Simulation summary

* copper dialuminide [I4/mcm, tetragonal], random substitution of aluminum by phosphorus, Al-site fraction 18%, overall site fraction 11.9/100: GGA-PBEsol (remark: many defects may have changed form on relaxing; not fully relaxed) typical spacing from one phosphorus atom to the closest other phosphorus atom 3.27 angstrom, typical separation of P from its nearest Cu neighbour 2.38 angstrom, typical separation of P from its nearest Al neighbour 2.47 angstrom, typical spacing from one copper atom to the closest other copper atom 2.44 angstrom, typical separation of Cu from its nearest Al neighbour 2.50 angstrom, typical spacing from one aluminum atom to the closest other aluminum atom 2.71 angstrom